Calculated properties

Calculations on CaLa4Mg5 (P4/mmm) with r2SCAN yield a stiffness coefficient c11 of 44.4 GPa, a stiffness coefficient c12 of 28.8 GPa, a stiffness coefficient c13 of 24.6 GPa, a stiffness coefficient c33 of 40.7 GPa, a stiffness coefficient c44 of 31.8 GPa and a stiffness coefficient c66 of 36.7 GPa.
Calculations on FeCr₂IrO₈ (Cmmm) with r2SCAN+U yield a stiffness coefficient c44 of 133 GPa, a stiffness coefficient c55 of 92.3 GPa and a stiffness coefficient c66 of 31.9 GPa.
With r2SCAN+rVV10, we obtain for C₃₀H₂₀Co₂N₆O₈ (P-1) a stiffness coefficient c11 of 58.2 GPa, a stiffness coefficient c12 of 7.6 GPa, a stiffness coefficient c13 of 11.6 GPa, a stiffness coefficient c22 of 37.1 GPa, a stiffness coefficient c23 of 9.2 GPa and a stiffness coefficient c33 of 27.2 GPa.
Calculations on La₃Zn₂Al₃ (Cmcm) with r2SCAN yield a stiffness coefficient c11 of 108 GPa, a stiffness coefficient c12 of 32.9 GPa, a stiffness coefficient c13 of 27.6 GPa, a stiffness coefficient c22 of 98.8 GPa, a stiffness coefficient c23 of 22.8 GPa and a stiffness coefficient c33 of 109 GPa.
Calculations on MnOF₂ (P2₁/c) with r2SCAN+U yield a stiffness coefficient c11 of 84.9 GPa, a stiffness coefficient c12 of 24.6 GPa, a stiffness coefficient c13 of 23.4 GPa, a stiffness coefficient c22 of 35.4 GPa, a stiffness coefficient c23 of 30.2 GPa and a stiffness coefficient c33 of 75.5 GPa.
With r2SCAN, we obtain for KSb(PO4)2 (R-3) a stiffness coefficient c15 of 1.1 GPa.
With r2SCAN, we obtain for CuAuZn₄ (C2/m) a stiffness coefficient c46 of -17.6 GPa.
Calculations on Ti₃Ni₂Pd₂Sb₄ (Pm) with r2SCAN yield a stiffness coefficient c44 of 44.8 GPa, a stiffness coefficient c55 of 45.7 GPa, a stiffness coefficient c66 of 50.9 GPa, a stiffness coefficient c15 of -2.0 GPa, a stiffness coefficient c25 of -4.5 GPa and a stiffness coefficient c35 of -2.5 GPa.
Calculations on Zr₄Ni₂In₅ (P2/m) with r2SCAN yield a stiffness coefficient c44 of 70.5 GPa, a stiffness coefficient c55 of 49.0 GPa, a stiffness coefficient c66 of 75.9 GPa, a stiffness coefficient c15 of -9.9 GPa, a stiffness coefficient c25 of 0.4 GPa and a stiffness coefficient c35 of 5.8 GPa.
Calculations on SrCuZnGe₂ (I-4m2) with r2SCAN yield a stiffness coefficient c11 of 144 GPa, a stiffness coefficient c12 of 30.4 GPa, a stiffness coefficient c13 of 43.1 GPa, a stiffness coefficient c33 of 134 GPa, a stiffness coefficient c44 of 53.4 GPa and a stiffness coefficient c66 of 36.9 GPa.
Calculations on PrSiP₃ (Pna2₁) with r2SCAN yield a stiffness coefficient c11 of 119 GPa, a stiffness coefficient c12 of 42.9 GPa, a stiffness coefficient c13 of 13.9 GPa, a stiffness coefficient c22 of 141 GPa, a stiffness coefficient c23 of 33.0 GPa and a stiffness coefficient c33 of 167 GPa.
Calculations on Zr₂Se₃ (P2₁/m) with r2SCAN yield a stiffness coefficient c46 of 11.5 GPa.
Calculations on Li2ZnGeSe4 (Pc) with r2SCAN yield a stiffness coefficient c46 of -0.5 GPa.
With r2SCAN+rVV10, we obtain for C₂H₇O₈PSr (P2₁/c) a stiffness coefficient c44 of 31.9 GPa, a stiffness coefficient c55 of 25.9 GPa, a stiffness coefficient c66 of 28.1 GPa, a stiffness coefficient c15 of -2.9 GPa, a stiffness coefficient c25 of -0.7 GPa and a stiffness coefficient c35 of 3.1 GPa.
Calculations on Mg₃Pd₃Zn₂ (Immm) with r2SCAN yield a stiffness coefficient c44 of 55.3 GPa, a stiffness coefficient c55 of 71.8 GPa and a stiffness coefficient c66 of 71.1 GPa.
Calculations on K₂LiCoF₆ (Immm) with r2SCAN+U yield a stiffness coefficient c11 of 102 GPa, a stiffness coefficient c12 of 21.9 GPa, a stiffness coefficient c13 of 41.1 GPa, a stiffness coefficient c22 of 101 GPa, a stiffness coefficient c23 of 43.2 GPa and a stiffness coefficient c33 of 85.5 GPa.